Task: estimate the r²SCAN result for LaAu2In (space group P63/mmc).
Answer: formation energy -0.77 eV per atom

Task: estimate the r2SCAN+rVV10 result for C20H12FeN8Pt (space group #2).
Answer: elastic constant (C45) -0.9 GPa, elastic constant (C46) 3.1 GPa and elastic constant (C56) -1.4 GPa

Task: estimate the r2SCAN shifted to the HSE06 gap result for potassium osmate (space group #12).
Answer: calculated onset above band gap 0.08 eV, onset of direct absorption at 10 per μm 2.71 eV, direct absorption at 589 nm 0.00 per μm and efficiency of an ideal solar cell 0.5 μm thick by direct absorption 10.8 %

Q: What does r²SCAN give for InPdTiMg (space group #99)?
A: The mean spins with what they induce (Ti) is 1.02 μB.

Q: What does r2SCAN shifted to the HSE06 gap give for calcium nitride (space group #60)?
A: The refractive index at long wavelengths is 2.35, the electronic permittivity is 5.54, the refractive index at 589 nm is 2.57, the birefringence at long wavelengths is 0.035, the birefringence at 589 nm is 0.071 and the onset of direct absorption at 1 per μm is 2.43 eV.

Q: What does r2SCAN+rVV10 shifted to the HSE06 gap give for VHg2CsBr8 (space group #2)?
A: The calculated onset above band gap is 0.75 eV, the onset of direct absorption at 10 per μm is 3.85 eV, the direct absorption at 589 nm is 0.00 per μm and the efficiency of an ideal solar cell 0.5 μm thick by direct absorption is 3.7 %.

Q: What does r²SCAN give for karrooite (magnesium dititanate) (space group #63)?
A: The electrons per atom (filled shells, Ti 3d) is 1.9, the band centre from the valence band top (filled shells, Ti 3d) is -2.94 eV, the electrons per atom (filled shells, O 2p) is 5.0 and the band centre from the valence band top (filled shells, O 2p) is -2.09 eV.

Q: What does r2SCAN+rVV10 give for Sr8P5H (space group #82)?
A: The mean electron effective mass is 2.00 electron masses.

Task: estimate the HSE06 result for OsAg3Li2O6 (space group #12).
Answer: sizes of the largest moments within atomic spheres (Os) 0.42 μB

Task: estimate the HSE06 result for NpRuSbH2 (space group Cmcm).
Answer: calculated band gap 0.00 eV

Task: estimate the r²SCAN result for CaKAsO4 (space group #63).
Answer: shear modulus 39.2 GPa, Young's modulus 99.6 GPa, Poisson ratio 0.27, density 3.45 g/cm³, hydrostatic bulk modulus 71.5 GPa and universal anisotropy index 0.36

Task: estimate the r²SCAN result for Y8CSe4S3 (space group #166).
Answer: plasma frequency 2.93 eV, rms Fermi velocity 4.83 ×10⁵ m/s, resistivity times mean free path 30.2 ×10⁻¹⁶ Ω m², lowest plasma frequency 2.54 eV, highest plasma frequency 3.10 eV and resistivity times mean free path along best axis 27.4 ×10⁻¹⁶ Ω m²